Simulation summary

Crystal; Symmetry; Theory; Remark; ΔE_mix vs. P4/mmm K₂TaNbO₆ and P4/mmm Na₂TaNbO₆ [meV/atom]
KNaTaNbO₆; #47; MACE-MPA-0 (machine-learned potential); doubtful: the cell and its end members may not have kept one structure; 1.511